DFT results

Formula  Symmetry  System  Method  Remark  Highest optical phonon frequency at Γ [1/cm]
Al2AgNaS4  I-4  (001) in-plane biaxial strain of -2%  HSE06  without LO-TO splitting  444